According to PBE, HfSiC₂ in P-4m2 (keeping the MoSiC₂ lattice) has an average nearest-neighbor distance of 1.930 Å and a mean Hf-site bond distance (CN = 4) of 2.094 Å.
According to PBEsol, ordered NiGe₀.₅Si₀.₅ in P2₁/m (+2% equibiaxial strain in (001), other strain components zero) has an average nearest-neighbor distance of 2.315 Å, a shortest center-to-vertex distance in the Ge coordination polyhedron of 2.352 Å and a maximum first-shell Ge–neighbour separation r_max of 2.840 Å.
At the r2SCAN level, Ba₄PbHf₅O₁₅ in P4/mmm (keeping the Ba₄PbTi₅O₁₅ lattice) shows an average nearest-neighbor distance of 2.155 Å and a mean Hf-site bond distance (CN = 6) of 1.993 Å.
At the PBE level, ZrSi₅N₈ in Pm (+3% equibiaxial strain in (010), other strain components zero) shows an average nearest-neighbor distance of 1.794 Å, a shortest center-to-vertex distance in the Si coordination polyhedron of 1.729 Å and a maximum first-shell Si–neighbour separation r_max of 1.894 Å.
According to PBEsol, Ni7Ru in Im-3m (on the lattice of Fe7Ru) has an average nearest-neighbor distance of 2.465 Å and a mean Ni-site bond distance (CN = 8) of 2.465 Å.
According to r2SCAN, ordered In₀.₅Ga₀.₅As in R-3m (keeping the InGaSb₂ lattice) has an average nearest-neighbor distance of 2.915 Å and a mean As-site bond distance (CN = 6) of 2.962 Å.
According to PBE, GaScBN3 in P3m1 (on the lattice of GaAlBN3) has an average nearest-neighbor distance of 1.725 Å and a mean Sc-site bond distance (CN = 4) of 1.957 Å.
At the PBE level, MgSiO3 in R3c (+2.4% biaxial strain in the (0001) plane, other dimensions held) shows an average nearest-neighbor distance of 1.844 Å, a shortest center-to-vertex distance in the O coordination polyhedron of 1.788 Å and a maximum first-shell O–neighbour separation r_max of 2.166 Å.
At the PBE level, PtNi₂TeO₆ in R3 (under uniaxial strain of -2.4% in the [11-20] direction, other dimensions fixed) shows an average nearest-neighbor distance of 2.047 Å, a shortest center-to-vertex distance in the Ni coordination polyhedron of 2.022 Å and a maximum first-shell Ni–neighbour separation r_max of 2.129 Å.
At the PBEsol level, CoRhAl₂ in P4/mmm (keeping the RuRhAl₂ lattice) shows an average nearest-neighbor distance of 2.573 Å and a mean Co-site bond distance (CN = 8) of 2.573 Å.
According to PBE, TaVO₄ in Cmmm (keeping the TaWO₄ lattice) has an average nearest-neighbor distance of 1.999 Å and a mean V-site bond distance (CN = 6) of 2.025 Å.
According to PBEsol, In₄Ga₂P₃As₃ in Cm (-1.5% equibiaxial strain in (001), other strain components zero) has an average nearest-neighbor distance of 2.469 Å, a shortest center-to-vertex distance in the In coordination polyhedron of 2.506 Å and a maximum first-shell In–neighbour separation r_max of 2.597 Å.
According to r2SCAN, famatinite Cu₃SbS₄ in I-42m (+2% equibiaxial strain in (001), other strain components zero) has an average nearest-neighbor distance of 2.339 Å, a shortest center-to-vertex distance in the S coordination polyhedron of 2.319 Å and a maximum first-shell S–neighbour separation r_max of 2.464 Å.
At the r2SCAN level, Sc2InAl3N6 in Cm (-4.5% biaxial strain in the (001) plane, other dimensions held) shows an average nearest-neighbor distance of 2.013 Å, a shortest center-to-vertex distance in the N coordination polyhedron of 1.947 Å and a maximum first-shell N–neighbour separation r_max of 2.379 Å.
According to PBE+D3(BJ), ordered TiSe₁.₅Te₀.₅ in P3m1 (+1% equibiaxial strain in (0001), other strain components zero) has an average nearest-neighbor distance of 2.601 Å, a shortest center-to-vertex distance in the Ti coordination polyhedron of 2.528 Å and a maximum first-shell Ti–neighbour separation r_max of 2.800 Å.
According to PBE, rutile stannic oxide (+2.4% equibiaxial strain in (110), other strain components zero) has an average nearest-neighbor distance of 2.117 Å, a shortest center-to-vertex distance in the O coordination polyhedron of 2.105 Å and a maximum first-shell O–neighbour separation r_max of 2.153 Å.